Simulation summary

Formula  Space group  Theory  Remark  Result
SrCuGaAl  R3m  r²SCAN  -  absorption of a small sphere in water (400 to 700 nm) 20 μm²/μm³; absorption of a small sphere in water (700 to 1350 nm) 7.6 μm²/μm³
monoclinic ordered Hf$_{0.5}$Zr$_{0.5}$Se$_{0.5}$S$_{2.5}$  Pm, monoclinic  r2SCAN+rVV10  -  mean electron mass 0.56 electron masses
triclinic Tb$_{2}$Cu(SO$_{4}$)$_{2}$(TeO$_{3}$)$_{2}$  P-1, triclinic  r2SCAN shifted to the HSE06 gap  4f levels left out  onset of direct absorption at 1 per μm 4.68 eV; calculated onset above band gap 0.33 eV; onset of direct absorption at 10 per μm 6.53 eV; direct absorption at 589 nm 0.00 per μm; efficiency of an ideal solar cell 0.5 μm thick by direct absorption 0.0 %
Cs2CuNbSe4  Fddd  r2SCAN+rVV10  -  bulk over shear modulus 3.03; longitudinal sound speed 2.49 km/s; transverse sound speed 1.19 km/s; mean sound speed 1.34 km/s; Debye temperature 124 K; minimum lattice thermal conductivity 0.26 W/(m K)